## Sr-doped polar orthorhombic Hf₀.₅Zr₀.₅O₂ (Pca2₁) with Sr on 6.25% of cation sites and charge-compensating vacancies on 3.12% of O sites, coherent with the (111) plane of the polar phase at -2% biaxial strain, in its own most stable orientation, one SQS supercell (Hf₁₅Zr₁₅Sr₂O₆₂)
r²SCAN results
remark: not checked against measurements
calculated band gap (counting any defect levels): 4.24 eV